(110) CrNb surface (#221), thickness t = 4.3 Å by rVV10 -> calculated band gap 0.00 eV
InSn2, (001) film, about 7 Å thick, with Pb for the outermost Sn by DFT (PBEsol) -> work function 3.65 eV